Simulation summary

[PBEsol] Al4Ti3C6 (R-3m), neutral Al-on-Ti antisite (site 1 of 2), 52-atom cell: density of states within about 0.4 eV of the Fermi level = 0.191 states/eV per atom
[PBEsol] Pt₃Cu₄ (R3, No. 146): density of states within about 0.4 eV of the Fermi level = 0.705 states/eV per atom, shear modulus (Hill average) = 59.79 GPa, Young's modulus (Hill average) = 164.1 GPa, elastic constant C11 = 316.4 GPa, elastic constant C12 = 176.4 GPa, elastic constant C13 = 153.6 GPa
[vdW-DF-cx] Si₅C (Cmc2₁, No. 36), substitutional nitrogen on the carbon site, 1 out of 6: density of states within about 0.4 eV of the Fermi level = 0.117 states/eV per atom
[PBEsol] Y3NiSn5 (P31m), neutral Sn vacancy (9-fold site), 27-atom cell: density of states within about 0.4 eV of the Fermi level = 0.605 states/eV per atom
[PBEsol] Y₃Zn (P4/mmm, No. 123), neutral native zinc interstitial, 32 atoms/cell: density of states within about 0.4 eV of the Fermi level = 1.199 states/eV per atom
[LDA] ScZr₉In₂ (P4/mmm, No. 123): density of states within about 0.4 eV of the Fermi level = 1.165 states/eV per atom
[r2SCAN+SOC] Sr₅Al₅Sn (P6̄m2, No. 187), neutral aluminum vacancy (6-fold site), 44 atoms/cell: density of states within about 0.4 eV of the Fermi level = 0.329 states/eV per atom
[optB86b-vdW] GaAl₂N₂P (P3m1, No. 156): density of states within about 0.4 eV of the Fermi level = 0.084 states/eV per atom
[PBEsol] purple plague (AuAl₂), substitutional iridium on the aluminum site, 1 out of 16: density of states within about 0.4 eV of the Fermi level = 0.354 states/eV per atom
[optB86b-vdW] MnAl₆ (Cmcm, No. 63), substitutional iron on the manganese site, 1 out of 4: density of states within about 0.4 eV of the Fermi level = 0.311 states/eV per atom
[PBEsol] Cu₃AsS₄ (I4̄2m, No. 121), substitutional iridium on the arsenic site, 1 out of 4: density of states within about 0.4 eV of the Fermi level = 0.300 states/eV per atom
[r2SCAN] Ta₂WMo₂Si₃ (C2/c, No. 15), substitutional lead on the tantalum site, 1 out of 8: density of states within about 0.4 eV of the Fermi level = 0.505 states/eV per atom